Mn₂Cu₅Au₅ (C2/m)
functional: r²SCAN
D(EF): 0.32 per eV per atom

C₁₂H₁₅ClN₄O₃ (P1̄)
functional: HSE
computed band gap: 2.6 eV

Ca₃NiAg (P2₁/m)
functional: r²SCAN
number of electrons in occupied 3d states per Ni atom: 9.1
mean energy of the filled nickel 3d states measured from the Fermi level: -1.67 eV
number of electrons in occupied 4d states per Ag atom: 9.9
mean energy of the filled silver 4d states measured from the Fermi level: -5.11 eV

ZnIBr2 (P1)
functional: HSE
computed band gap: 2.9 eV